Calculated properties

[DFT-PBEsol] perovskite SrTiO3 with 1 Mg for Ti and 1 W for Ti in 4 formula units, lowest arrangement found, stress-free, space group P-1, pseudocubic axes a ≤ b ≤ c, single domain at 0 K and fixed strain (remark: the same calculation in r2SCAN+rVV10 missed its lab check; functionals disagree over twofold along one direction; omits the quantum motion that keeps real SrTiO3 non-polar): average static dielectric constant = 231, static dielectric tensor component εaa = 288, total (electronic + ionic) dielectric constant along b = 257, c-axis static κ = 149
[DFT-r2SCAN] polar orthorhombic (Pca21) ZrO2 with Ge on 9.38% of the cation sites, stress-free, one quasi-random Zr29Ge3O64 cell (remark: the polar phase is strongly distorted): mean static dielectric constant at fixed strain = 33.6, static dielectric constant along the long a axis at fixed strain = 20.5, εb at fixed strain (static) = 35.9, polar-axis (c) static dielectric constant, strain-clamped = 44.3